First-principles data

| Crystal | Space group | System | Method | Remark | Result |
|---|---|---|---|---|---|
| SrZn6 | P4/mmm | - | r2SCAN | - | DOS within ~0.2 eV of E_F 0.479 states/eV per atom |
| CsZnCdBO3Cl2 | R3 | 0.5 GPa | DD-r²SCANH | - | calculated direct band gap 7.616 eV |
| Ru5Ni2Si2Ge2 | P3m1 | - | PBEsol | - | a-axis length 4.073 Å; c 10.21 Å; D_calc 9.329 g cm⁻³; ⟨d_NN⟩ 2.449 Å |
| TlGaF6 | R-3 | (0001)-plane biaxial strain: +3% | PBEsol | - | volume 14 A^3/atom |
| SnSi7C2Ge6 | R3m | (0001)-plane biaxial strain: -0.8% | BEEF-vdW | - | volume 20 A^3/atom |
| TiNbBi | P4/nmm | - | PBEsol | without LO-TO splitting | top zone-centre optical mode 264 cm^-1 |
| Sc2BiSbTe6 | Cm | - | r²SCAN+D3(BJ) | - | D_calc 6.239 g cm⁻³; ⟨d_NN⟩ 2.926 Å; a-axis length 20.62 Å; unit cell dimension b 4.220 Å; c 7.310 Å; lattice angle β of the conventional cell 96.80 deg |
| cubic perovskite TlNiF3 | Pm-3m | - | PBEsol | - | direction-averaged hole mass m_h (harmonic mean) 3.136 m₀; maximum spin magnetic moment on a single atom 1.531 μ_B |
| V2WSiGe5 | P1 | -1.2% [010] uniaxial strain | r2SCAN | - | DOS within ~0.2 eV of E_F 0.451 states/eV per atom; ΔE vs. the undeformed cell 1.908 meV/atom; uniaxial tensile stress (negative in compression) -3.482 GPa |
| HfSn2S4Se2 | P-3m1 | - | vdW-DF2 | - | calculated bandgap energy 0.8 eV |
| SrV2Al9 | P6/mmm | - | BEEF-vdW | - | volume 17 A^3/atom |
| TiSnPt2S8 | C2/m | -0.8% [001] uniaxial strain | r2SCAN | - | volume 21 A^3/atom |